Computed values

When a substitutional F impurity at the C site (FC) (site 1 of 3) in Ti3MoC3N [R3m] (substitution level 1/12) is calculated with DFT (LDA) (remark: doubtful: it includes the strain energy of another functional's geometry), the substitutional energy is -2.78 eV.
We ran DFT-r2SCAN on a substitutional Si impurity at the Al site (SiAl) (site 4 of 4) in Ga4Al4As7Sb [Cm] (substitution level 1/8) (remark: doubtful) and found that its substitutional energy is 2.05 eV.
We ran DFT-r2SCAN on a substitutional Pb impurity at the Ta site (PbTa) in TaNbW4 [P-3m1] (substitution level 1/6) and found that its substitutional energy is 3.10 eV.
When Si substituting for Sn in antiperovskite Ba3SnO [Pm-3m] (1 in 7) is calculated with PET-MAD-S 1.6 (machine-learned potential), the substitutional energy is 1.44 eV.
When a substitutional C impurity at the N site (CN) (next to 2 Al, 3 In and 1 Sc) in ScIn2AlN4 [P2/m] (substitution level 1/16) is calculated with DFT-r2SCAN, the substitutional energy is 3.43 eV.
When S substituting for Te in Sc2TeSe [P63/mmc] (1 in 8) is calculated with r²SCAN+SOC (remark: doubtful: it includes the strain energy of another functional's geometry), the substitutional energy is -0.97 eV.
When a substitutional Ge impurity at the In site (GeIn) in Ba2In2O5 [C2/c] (substitution level 1/8) is calculated with DFT-r2SCAN, the substitutional energy is 0.21 eV.
We ran MACE-MPA-0 (machine-learned potential) on a substitutional Cd impurity at the Li site (CdLi) in Li2Cu2TeO6 [C2/m] (substitution level 1/8) and found that its substitutional energy is 1.80 eV.
When a substitutional N impurity at the P site (NP) in InGa3P2As2 [P-4m2] (substitution level 1/8) is calculated with DFT-r2SCAN, the substitutional energy is 1.46 eV.
When a substitutional Sb impurity at the In site (SbIn) in cubic InAs [F-43m] (substitution level 1/16) is calculated with PET-OMat-S (machine-learned potential), the substitutional energy is 1.33 eV.
We ran DFT-r2SCAN on a substitutional K impurity at the Ba site (K_Ba) (10-fold site) in Ba2V3O9 [P21] (substitution level 1/4) and found that its substitutional energy is 3.75 eV.
We ran DFT-HSE06 on a substitutional Ta impurity at the Nb site (TaNb) (4-fold site) in NaNb3O8 [Pmmn] (substitution level 1/12) (remark: doubtful: two programs disagree under PBEsol) and found that its substitutional energy is -0.58 eV.
We ran DFT-HSE06 on a substitutional Hf impurity at the Nb site (HfNb) in NbW6Mo [Cmmm] (substitution level 1/4) and found that its substitutional energy is 0.62 eV.
We ran DFT-PBEsol on Bi substituting for In in Sc3InS [R-3m] (1 in 7) and found that its substitutional energy is 0.27 eV.
When a substitutional In impurity at the Sb site (InSb) in Sr4SbP2 [I-42d] (substitution level 1/4) is calculated with DFT-r2SCAN, the substitutional energy is 0.98 eV.
When a substitutional In impurity at the Co site (InCo) in CsCl-type CoSi (substitution level 1/16) is calculated with DFT-r2SCAN, the substitutional energy is 6.45 eV.